Simulation summary

## La-substituted polar orthorhombic Hf0.5Zr0.5O2 with La on 6.25% of cation sites and 1.56% of the O sites vacant to compensate it, (001)-oriented film, ε = -3% (biaxial), one Hf15Zr15La2O63 special quasirandom structure, monodomain, x1 along the long cell axis, x3 along P referenced to fluorite
r2SCAN+rVV10 results
remark: functionals disagree widely
e33 (clamped-ion): 0.61 C/m2
ionic contribution to the piezoelectric coefficient e33: -1.09 C/m2

## wurtzite AlN with Sc on 33.3% of the cation sites, (0001) film at -2% biaxial strain, one quasi-random Al32Sc16N48 cell, single domain
r2SCAN+rVV10 results
e33 (clamped-ion): -0.65 C/m2
ionic contribution to the piezoelectric coefficient e33: 2.46 C/m2
clamped-ion elastic stiffness C33: 393 GPa

## polar orthorhombic (Pca21) HfO2 with Ti on 12.5% of the cation sites, (111) film at 0% biaxial strain, one quasi-random Hf28Ti4O64 cell, single domain, axis 1 the long one and 3 along the polarization as counted from fluorite
r2SCAN+rVV10 results
e33 (clamped-ion): 0.65 C/m2
ionic contribution to the piezoelectric coefficient e33: -2.53 C/m2
clamped-ion elastic stiffness C33: 456 GPa

## polar orthorhombic (Pca21) ZrO2 with Al on 6.25% of the cation sites and Ta on 6.25% of the cation sites, (001) film at -2% biaxial strain, one quasi-random Zr28Al2Ta2O64 cell, single domain, axis 1 the long one and 3 along the polarization as counted from fluorite
r2SCAN+rVV10 results
remark: functionals disagree widely
e33 (clamped-ion): 0.64 C/m2
ionic contribution to the piezoelectric coefficient e33: -1.54 C/m2

## Al-substituted polar orthorhombic HfO2 with Al on 12.5% of cation sites and 3.12% of the O sites vacant to compensate it, (001)-oriented film, ε = 0% (biaxial), one Hf28Al4O62 special quasirandom structure, monodomain, x1 along the long cell axis, x3 along P referenced to fluorite
r2SCAN+rVV10 results
remark: a more distorted form of the stress-free polar phase is lower
e33 (clamped-ion): 0.49 C/m2
ionic contribution to the piezoelectric coefficient e33: -2.96 C/m2
clamped-ion elastic stiffness C33: 450 GPa

## Ca-substituted polar orthorhombic Hf0.5Zr0.5O2 with Ca on 6.25% of cation sites and 3.12% of the O sites vacant to compensate it, (111)-oriented film, ε = 0% (biaxial), one Hf15Zr15Ca2O62 special quasirandom structure, monodomain, x1 along the long cell axis, x3 along P referenced to fluorite
r2SCAN+rVV10 results
e33 (clamped-ion): 0.55 C/m2
ionic contribution to the piezoelectric coefficient e33: -1.71 C/m2
clamped-ion elastic stiffness C33: 420 GPa

## wurtzite GaN with 25% Mg and 25% Hf on the cation sublattice, no applied stress, one SQS realization with cell contents Ga24Mg12Hf12N48, uniformly poled (one domain)
r2SCAN+rVV10 results
e33 (clamped-ion): -0.69 C/m2
ionic contribution to the piezoelectric coefficient e33: 3.21 C/m2
clamped-ion elastic stiffness C33: 359 GPa

## wurtzite-type Al0.75Sc0.25N with gallium substituted on 8.33% of the cation sites, no applied stress, one SQS realization with cell contents Al32Sc12Ga4N48, uniformly poled (one domain)
r2SCAN+rVV10 results
e33 (clamped-ion): -0.55 C/m2
ionic contribution to the piezoelectric coefficient e33: 2.67 C/m2
clamped-ion elastic stiffness C33: 390 GPa

## Y-substituted polar orthorhombic Hf0.5Zr0.5O2 with Y on 6.25% of cation sites and 1.56% of the O sites vacant to compensate it, (111)-oriented film, ε = 0% (biaxial), one Hf15Zr15Y2O63 special quasirandom structure, monodomain, x1 along the long cell axis, x3 along P referenced to fluorite
r2SCAN+rVV10 results
e33 (clamped-ion): 0.60 C/m2
ionic contribution to the piezoelectric coefficient e33: -1.95 C/m2
clamped-ion elastic stiffness C33: 429 GPa

## polar orthorhombic (Pca21) ZrO2 with Y on 6.25% of the cation sites and Nb on 6.25% of the cation sites, (001)-oriented film, ε = 0% (biaxial), one Zr28Y2Nb2O64 special quasirandom structure, monodomain, x1 along the long cell axis, x3 along P referenced to fluorite
r2SCAN+rVV10 results
e33 (clamped-ion): 0.66 C/m2
ionic contribution to the piezoelectric coefficient e33: -2.40 C/m2
clamped-ion elastic stiffness C33: 421 GPa

## La-substituted polar orthorhombic HfO2 with La on 6.25% of cation sites and 1.56% of the O sites vacant to compensate it, (111)-oriented film, ε = 0% (biaxial), one Hf30La2O63 special quasirandom structure, monodomain, x1 along the long cell axis, x3 along P referenced to fluorite
r2SCAN+rVV10 results
e33 (clamped-ion): 0.58 C/m2
ionic contribution to the piezoelectric coefficient e33: -1.99 C/m2
clamped-ion elastic stiffness C33: 435 GPa

## polar orthorhombic HfO2 (space group Pca2₁), film orientation (011), biaxial strain 0%, domain state: single, tensor axes: 1 = long axis, 3 = P direction from the fluorite reference
r2SCAN+rVV10 results
e33 (clamped-ion): 0.62 C/m2
ionic contribution to the piezoelectric coefficient e33: -2.02 C/m2
clamped-ion elastic stiffness C33: 455 GPa